r2SCAN gives Pb<sub>6</sub>ZnSe<sub>7</sub> (R-3m, #166) (+3.6% uniaxial deformation along [0001]) (remark: doubtful: so small a gap may close between the k-points) a computed band gap of 0.02 eV. PBE+rVV10L predicts that Al4Ta3C6 (R-3m) (on the lattice of Al4Hf3C6) has a computed band gap of 0.00 eV. TPSS gives AuSbAsBr (R3m, #160) a computed band gap of 0.00 eV. r2SCAN gives LiHg (R-3m, #166) a computed band gap of 0.00 eV.